r2SCAN run on OsS2 (osmium disulfide) (Pnnm) finished: theoretical density = 9.034 g/cm³, nearest-neighbor distance averaged over all atoms = 2.325 Å, a-axis lattice constant = 4.560 Å, b = 5.659 Å, lattice parameter c = 3.624 Å, average Os-site bond length (6 nearest neighbors) = 2.352 Å; vs experiment: OsS2 (cubic, Pa-3): density 9.47 g/cm³
PBEsol run on Fe2CuAlC (P4/mmm) finished: theoretical density = 6.769 g/cm³, nearest-neighbor distance averaged over all atoms = 2.021 Å, a-axis lattice constant = 3.714 Å, lattice parameter c = 3.810 Å, average Cu-site bond length (2 nearest neighbors) = 1.905 Å
r2SCAN run on CaPd5AlGa (I4mm) finished: theoretical density = 8.769 g/cm³, nearest-neighbor distance averaged over all atoms = 2.653 Å, a-axis lattice constant = 4.145 Å, lattice parameter c = 14.75 Å, average Ca-site bond length (12 nearest neighbors) = 2.967 Å
r2SCAN run on TiAg2Al (P4/mmm) finished: theoretical density = 7.260 g/cm³, nearest-neighbor distance averaged over all atoms = 2.780 Å, a-axis lattice constant = 2.977 Å, lattice parameter c = 7.502 Å, average Ag-site bond length (13 nearest neighbors) = 2.921 Å
r2SCAN run on PtBiS (P213) finished: theoretical density = 11.29 g/cm³, nearest-neighbor distance averaged over all atoms = 2.592 Å, a-axis lattice constant = 6.354 Å, average Bi-site bond length (4 nearest neighbors) = 2.722 Å
r2SCAN run on Ta2Ir2Zn (P4/mbm) finished: theoretical density = 16.05 g/cm³, nearest-neighbor distance averaged over all atoms = 2.689 Å, a-axis lattice constant = 7.553 Å, lattice parameter c = 2.943 Å, average Ta-site bond length (6 nearest neighbors) = 2.669 Å
r2SCAN run on SnPb4CGe4 (I-4m2) finished: theoretical density = 7.294 g/cm³, nearest-neighbor distance averaged over all atoms = 2.607 Å, a-axis lattice constant = 4.302 Å, lattice parameter c = 30.75 Å, average Pb-site bond length (4 nearest neighbors) = 2.648 Å
rVV10 run on WMo2TiSe8 (P3m1) finished: theoretical density = 6.738 g/cm³, nearest-neighbor distance averaged over all atoms = 2.576 Å, a-axis lattice constant = 3.394 Å, lattice parameter c = 26.07 Å, average Ti-site bond length (6 nearest neighbors) = 2.568 Å